Mo-Ru compound MoRu (Pmmn, no. 59) | DFT-HSE06 | DOS near E_F (about ±0.4 eV): 0.725 states/eV per atom
Ca3Hf3Sb2P4 (P-1) | DFT-HSE06 | DOS near E_F (about ±0.4 eV): 0.120 states/eV per atom
Al3Ga5N7As (P3m1, no. 156) | DFT-HSE06 | DOS near E_F (about ±0.4 eV): 0.077 states/eV per atom
Y-Sn compound YSn (P21/m, no. 11) | DFT-PBEsol | DOS near E_F (about ±0.4 eV): 0.559 states/eV per atom
Mo-Co compound MoCo (P4/mmm, no. 123) | DFT-PBEsol | DOS near E_F (about ±0.4 eV): 0.804 states/eV per atom
Ca4LiP3N6 (Im-3m, no. 229) | SCAN | DOS near E_F (about ±0.4 eV): 0.326 states/eV per atom
tin titanium selenide (SnTi2Se6) (R-3, no. 148) | DFT (LDA) | DOS near E_F (about ±0.4 eV): 0.396 states/eV per atom
CaInPd2 (P4/mmm) | DFT-HSE06 | DOS near E_F (about ±0.4 eV): 0.269 states/eV per atom | formation energy referenced to the Pm-3m phases of CaPd and InPd: -54.41 meV/atom
copper cadmium zinc oxide (Cu3CdZn2O6) (P3m1, no. 156) | r2SCAN+D4 | DOS near E_F (about ±0.4 eV): 0.452 states/eV per atom | spin polarization ratio near the Fermi energy: -68.21 % | max. atomic spin moment m_s: 0.646 μ_B
BaSrMg4Ag6 (P6/mmm), +4.5% biaxial strain in the (10-10) plane, other dimensions held | DFT-HSE06 | DOS near E_F (about ±0.4 eV): 0.408 states/eV per atom
La-Pt-Mg compound La2Pt2Mg (C2/m, no. 12) | DFT-HSE06 | DOS near E_F (about ±0.4 eV): 0.524 states/eV per atom
Fe-Pd-Pt compound FePd2Pt (P4/mmm, no. 123) | HSE12 | DOS near E_F (about ±0.4 eV): 0.349 states/eV per atom | spin polarization ratio near the Fermi energy: -39.97 % | highest zone-center phonon frequency of the computed cell: 251.3 1/cm | max. atomic spin moment m_s: 3.905 μ_B | formation energy referenced to the Pm-3m phases of FePt3 and FePd3: 1.631 meV/atom
niobium titanium carbide (NbTi5C6) (P-3m1, no. 164), +1.5% uniaxial deformation along [0001] | AM05 | DOS near E_F (about ±0.4 eV): 0.231 states/eV per atom
zirconium titanium oxide (Zr5TiO3) (P31m, no. 157) | DFT-PBEsol | DOS near E_F (about ±0.4 eV): 0.424 states/eV per atom | Voigt–Reuss–Hill shear modulus: 89.39 GPa | isotropic Young's modulus in the Voigt–Reuss–Hill (VRH) scheme: 229.1 GPa | highest zone-center phonon frequency of the computed cell: 431.4 1/cm | formation energy referenced to the P-3m1 phases of Ti2O and Zr2O: 34.84 meV/atom | Hill-averaged Poisson ratio: 0.281
Ti3TaSe6Te2 (P2/m) | MS-B86bl | DOS near E_F (about ±0.4 eV): 0.418 states/eV per atom
MgCo6P4 (P-6m2) | vdW-DF3-opt2 | DOS near E_F (about ±0.4 eV): 0.582 states/eV per atom